rev-vdW-DF2 gives Ni(CH3N(CH3)CH2CHN(CH3)CH3)Cl2 adsorbed on Ni-terminated δ-Ni2Si(100) (axes b < a < c) (remark: some starts fell apart, so it may be short-lived) a nearest-neighbour Ni_ads–Si_surf distance of 2.24 angstrom, a shortest adsorbate-surface Ni-Ni bond length of 2.65 angstrom, a nearest-neighbour C_ads–Ni_surf distance of 2.00 angstrom, a nearest-neighbour N_ads–Ni_surf distance of 2.03 angstrom, a nearest-neighbour Cl_ads–Ni_surf distance of 2.28 angstrom and a nickel–nitrogen bond length in the adsorbate of 2.18 angstrom.

rev-vdW-DF2 gives Ni(CO) on Ni/Si-terminated NiSi(111) a nearest-neighbour Ni_ads–Si_surf distance of 2.26 angstrom, a shortest adsorbate-surface Ni-Ni bond length of 2.49 angstrom, a nickel–carbon bond length in the adsorbate of 1.76 angstrom and a carbon–oxygen bond length in the adsorbate of 1.15 angstrom.